LAK on r²SCAN geometries gives a Ga atom (bonded to 4 O; 2.56 Å from the defect) at interstitial H (charge +1; as a hydroxyl; nearest metals Ga at 2.4 Å, Ga at 2.6 Å, Zn at 2.6 Å, Ga at 2.6 Å and Zn at 3.2 Å) in a-GaZnO (Ga:Zn = 2:1) (remark: such values missed their lab check; a learned potential made the glass) a ⁷¹Ga QCC (C_Q) of -15.1 MHz. r²SCAN with semicore states gives a Ga atom (bonded to 4 O at 1.84 to 1.89 Å) in amorphous phase of In-Ga-Zn-O with 1:4:1 cation stoichiometry (defect-free, quenched sample 5) (remark: such values missed their lab check; a learned potential made the glass) a ⁷¹Ga QCC (C_Q) of -13.9 MHz. LAK on r²SCAN geometries gives a Ga atom (bonded to 4 O; 2.99 Å from the defect) at interstitial H (charge -1; as a hydroxyl; nearest metals Zn at 2.6 Å, Zn at 2.7 Å, Ga at 2.7 Å, In at 2.8 Å and Ga at 2.9 Å) in amorphous In-Ga-Zn oxide (In:Ga:Zn = 1:3:2) (remark: such values missed their lab check; a learned potential made the glass; metals trap two of the electrons, and in HSE06 such forms are almost never as stable as charge +1) a ⁷¹Ga QCC (C_Q) of 13.8 MHz. LAK on r²SCAN geometries predicts that a Ga atom (bonded to 5 O; 3.15 Å from the defect) at an O vacancy holding two H (charge +2; as one H on metal and a hydroxyl; the missing O was bonded to 3 Ga; nearest metals Ga at 1.6 Å, Ga at 2.6 Å, Ga at 3.0 Å, Ga at 3.3 Å and Ga at 3.3 Å) in a-GaZnO (Ga:Zn = 5:1) (remark: such values missed their lab check; a learned potential made the glass; the sign means little, as η is near 1) has a ⁷¹Ga QCC (C_Q) of 9.3 MHz. LAK on r²SCAN geometries predicts that a Ga atom (bonded to 4 O; 3.96 Å from the defect) at an O vacancy (charge 0; the missing O was bonded to 3 Ga; nearest metals Ga at 1.9 Å, Ga at 2.2 Å, Ga at 2.4 Å, Ga at 2.6 Å and Ga at 3.9 Å) in a-InGaO (In:Ga = 1:5) (remark: such values missed their lab check; a learned potential made the glass) has a ⁷¹Ga QCC (C_Q) of 32.5 MHz. r²SCAN gives a Ga atom (bonded to 4 O; 3.05 Å from the defect) at an O vacancy holding one H (charge +1; as H on metal; the missing O was bonded to 1 In and 2 Zn; nearest metals Zn at 1.9 Å, In at 1.9 Å, Zn at 1.9 Å, Ga at 3.5 Å and Ga at 3.7 Å) in amorphous phase of In-Ga-Zn-O with 1:2:1 cation stoichiometry (remark: such values missed their lab check; a learned potential made the glass; includes a lasting rearrangement of the glass; the sign means little, as η is near 1) a ⁷¹Ga QCC (C_Q) of -20.1 MHz and an electric field gradient asymmetry parameter of 0.98. LAK on r²SCAN geometries predicts that a Ga atom (bonded to 5 O at 1.88 to 2.32 Å) in amorphous In-Ga-Zn oxide (In:Ga:Zn = 3:2:1) (defect-free, quenched sample 5) (remark: such values missed their lab check; a learned potential made the glass) has a ⁷¹Ga QCC (C_Q) of -17.2 MHz. LAK on r²SCAN geometries predicts that a Ga atom (bonded to 5 O; 2.81 Å from the defect) at interstitial H (charge -1; as H on metal; nearest metals Ga at 1.7 Å, Ga at 1.9 Å, Ga at 2.8 Å, Ga at 3.2 Å and Ga at 3.3 Å) in Ga2O3 in the amorphous state (remark: such values missed their lab check; a learned potential made the glass; usually not the lowest form at this charge) has a ⁷¹Ga QCC (C_Q) of 19.2 MHz. LAK on r²SCAN geometries gives a Ga atom (with a share of the trapped electrons; neighbours O at 1.86, 1.90 and 1.93 Å; nearest metal In at 2.69 Å; 4.2 Å from the defect) at an O vacancy holding one H (charge -1; as H on metal; the missing O was bonded to 1 In, 1 Ga and 2 Zn; nearest metals Zn at 1.8 Å, Zn at 1.9 Å, Ga at 2.1 Å, In at 2.4 Å and In at 3.4 Å) in amorphous phase of In-Ga-Zn-O with 2:3:1 cation stoichiometry (remark: such values missed their lab check; a learned potential made the glass; metals trap two of the electrons, and in HSE06 such forms are almost never as stable as charge +1) a ⁷¹Ga QCC (C_Q) of -15.8 MHz and an electric field gradient asymmetry parameter of 0.50. r²SCAN with semicore states predicts that a Ga atom (bonded to 4 O at 1.77 to 1.91 Å) in amorphous In-Ga oxide (In:Ga = 1:2) (defect-free, quenched sample 5) (remark: such values missed their lab check; a learned potential made the glass) has a ⁷¹Ga QCC (C_Q) of 26.2 MHz. LAK on r²SCAN geometries gives a Ga atom (bonded to 5 O; 2.63 Å from the defect) at an O vacancy holding one H (charge +1; as H on metal; the missing O was bonded to 2 In and 2 Ga; nearest metals Ga at 1.6 Å, In at 2.2 Å, In at 2.3 Å, Ga at 2.6 Å and Ga at 3.6 Å) in a-InGaO (In:Ga = 1:1) (remark: such values missed their lab check; a learned potential made the glass) a ⁷¹Ga QCC (C_Q) of 23.2 MHz. r²SCAN gives a Ga atom (bonded to 5 O; to 4 O without the defect; 3.82 Å from the defect) at interstitial H (charge -1; as H on metal; nearest metals Zn at 1.6 Å, Zn at 2.2 Å, Zn at 2.4 Å, Zn at 2.8 Å and Ga at 2.8 Å) in a-GaZnO (Ga:Zn = 1:1) (remark: such values missed their lab check; a learned potential made the glass; usually not the lowest form at this charge; includes a lasting rearrangement of the glass; the sign means little, as η is near 1) a ⁷¹Ga QCC (C_Q) of -14.0 MHz and an electric field gradient asymmetry parameter of 0.95. LAK on r²SCAN geometries gives a Ga atom (with a share of the trapped electrons; neighbours O at 1.96, 2.00, 2.02 and 2.02 Å; nearest metal In at 2.77 Å; 1.91 Å from the defect) at an O vacancy holding one H (charge -1; as H on metal; the missing O was bonded to 1 In and 2 Ga; nearest metals In at 1.7 Å, Ga at 1.9 Å, Ga at 2.4 Å, In at 3.2 Å and Ga at 3.4 Å) in a-InGaO (In:Ga = 2:1) (remark: such values missed their lab check; a learned potential made the glass; it may ionize in a larger cell; metals trap two of the electrons, and in HSE06 such forms are almost never as stable as charge +1) a ⁷¹Ga QCC (C_Q) of 11.9 MHz and an electric field gradient asymmetry parameter of 0.28. r²SCAN predicts that a Ga atom (bonded to 4 O; 3.74 Å from the defect) at an O vacancy holding one H (charge -1; as H on metal; the missing O was bonded to 1 In and 2 Zn; nearest metals Zn at 1.6 Å, Zn at 1.8 Å, In at 1.8 Å, Zn at 2.8 Å and In at 2.9 Å) in amorphous In-Ga-Zn oxide (In:Ga:Zn = 1:1:4) (remark: such values missed their lab check; a learned potential made the glass; metals trap two of the electrons, and in HSE06 such forms are almost never as stable as charge +1; the sign means little, as η is near 1) has a ⁷¹Ga QCC (C_Q) of 12.9 MHz and an electric field gradient asymmetry parameter of 0.98. LAK on r²SCAN geometries gives a Ga atom (bonded to 4 O; to 5 O without the defect; 2.43 Å from the defect) at an O vacancy (charge +2; the missing O was bonded to 2 Ga and 1 Zn; nearest metals Zn at 2.1 Å, Ga at 2.4 Å, Zn at 2.9 Å, Ga at 2.9 Å and In at 3.1 Å) in amorphous InGaZnO4 (remark: such values missed their lab check; a learned potential made the glass) a ⁷¹Ga QCC (C_Q) of -17.5 MHz. HSE06 on r²SCAN geometries predicts that a Ga atom (bonded to 4 O; to 5 O without the defect; 2.70 Å from the defect) at an O vacancy with one H 2.8 Å away (charge -1; as H on metal; the missing O was bonded to 1 In, 1 Ga and 2 Zn; the metals nearest to the vacant site are Ga at 1.5 Å, In at 1.8 Å, Zn at 2.7 Å, Zn at 2.9 Å and Zn at 3.0 Å) in amorphous In-Ga-Zn oxide (In:Ga:Zn = 3:1:2) (remark: such values missed their lab check; a learned potential made the glass; it may ionize in a larger cell; metals trap two of the electrons, and in HSE06 such forms are almost never as stable as charge +1) has a ⁷¹Ga QCC (C_Q) of 21.3 MHz. HSE06 on r²SCAN geometries predicts that a Ga atom (bonded to 4 O; 2.87 Å from the defect) at an O vacancy holding one H (charge +1; as H on metal; the missing O was bonded to 1 Ga and 3 Zn; nearest metals Zn at 1.7 Å, Zn at 2.1 Å, Ga at 2.7 Å, Zn at 2.7 Å and Ga at 3.5 Å) in amorphous In-Ga-Zn oxide (In:Ga:Zn = 1:3:6) (remark: such values missed their lab check; a learned potential made the glass) has a ⁷¹Ga QCC (C_Q) of 13.3 MHz. LAK on r²SCAN geometries predicts that a Ga atom (bonded to 4 O; 3.46 Å from the defect) at an O vacancy holding one H (charge -1; as H on metal; the missing O was bonded to 2 In and 2 Ga; nearest metals Ga at 1.8 Å, In at 2.3 Å, In at 2.6 Å, Ga at 3.4 Å and Ga at 3.5 Å) in a-InGaO (In:Ga = 3:1) (remark: such values missed their lab check; a learned potential made the glass; the structure isn't a minimum in HSE06; it may ionize in a larger cell; metals trap two of the electrons, and in HSE06 such forms are almost never as stable as charge +1; includes a lasting rearrangement of the glass) has a ⁷¹Ga QCC (C_Q) of -12.4 MHz. LAK on r²SCAN geometries predicts that a Ga atom (bonded to 4 O; 3.18 Å from the defect) at interstitial H (charge -1; as H on metal; nearest metals In at 1.8 Å, In at 2.8 Å, Zn at 2.9 Å, Ga at 3.2 Å and In at 3.2 Å) in amorphous In-Ga-Zn oxide (In:Ga:Zn = 10:1:1) (remark: such values missed their lab check; a learned potential made the glass; usually not the lowest form at this charge; includes a lasting rearrangement of the glass) has a ⁷¹Ga QCC (C_Q) of -10.2 MHz. r²SCAN predicts that a Ga atom (with a share of the trapped electrons; neighbours O at 1.86, 1.87 and 1.88 Å; nearest metal Ga at 2.51 Å; 1.58 Å from the defect) at an O vacancy (charge 0; the missing O was bonded to 2 Ga and 1 Zn; nearest metals Ga at 1.6 Å, Ga at 1.8 Å, Zn at 2.5 Å, Zn at 3.0 Å and Zn at 3.4 Å) in amorphous Ga-Zn oxide (Ga:Zn = 1:5) (remark: such values missed their lab check; a learned potential made the glass) has a ⁷¹Ga QCC (C_Q) of -11.6 MHz and an electric field gradient asymmetry parameter of 0.16.